Compound & Space group & System & Method & Result \\
\hline
alpha-Al2O3 & R-3c & C on Al's site next to Cl on O's site, charge 0, C1 symmetry, atom: the defect's C, with 2 O, 1 Cl and 1 Al as neighbours & r²SCAN & Einstein frequency along the stiffest axis (all other atoms fixed) 914 1/cm; ν̃_E (intermediate-stiffness axis, all other atoms fixed) 800 1/cm; lowest vibrational wavenumber from the single-atom partial Hessian (all other atoms frozen) 607 1/cm \\
periclase (magnesium monoxide) & - & lithium-nitrogen pair (Li$_{Mg}$–N$_{O}$), charge +3, Cs symmetry, atom: the defect's N, with 2 O, 1 Li and 3 Mg as neighbours & r²SCAN & Einstein frequency along the stiffest axis (all other atoms fixed) 820 1/cm; ν̃_E (intermediate-stiffness axis, all other atoms fixed) 661 1/cm; lowest vibrational wavenumber from the single-atom partial Hessian (all other atoms frozen) 481 1/cm \\
beta-trisilicon tetranitride & No. 176 & sulfur at the nitrogen position (S$_{N}$), charge -3, C1 but nearly Cs symmetry, atom: the defect's S, with 2 Si and 1 N as neighbours & PBEsol at r2SCAN's lattice & Einstein frequency along the stiffest axis (all other atoms fixed) 391 1/cm \\
2H-aluminium nitride & - & carbon-silicon pair (C$_{N}$–Si$_{Al}$), charge +1, Cs symmetry, atom: the defect's C, with 1 Si and 3 Al as neighbours & r²SCAN & Einstein frequency along the stiffest axis (all other atoms fixed) 784 1/cm; ν̃_E (intermediate-stiffness axis, all other atoms fixed) 591 1/cm; lowest vibrational wavenumber from the single-atom partial Hessian (all other atoms frozen) 544 1/cm \\